HSE06 with spin–orbit coupling gives a Ga0.25In0.75As/Al0.75Ga0.25As0.8125Sb0.1875 heterostructure, (001) orientation, at the in-plane lattice constant of InP an electron barrier from the first layer into the second of 0.887 eV, a hole barrier from the first layer into the second of 0.156 eV, a theoretical first layer's gap of 0.448 eV and a theoretical second layer's gap of 1.491 eV. HSE06 with spin–orbit coupling predicts that ZnSe/Ge on Ge(110) (remark: this method failed a lab check: barrier for electrons) has an electron barrier from the first layer into the second of -0.048 eV. As measured, the interface of Ge with ZnSe has a conduction band offset of 0.51 eV (in size, average value, amorphous and crystalline Ge, photoemission).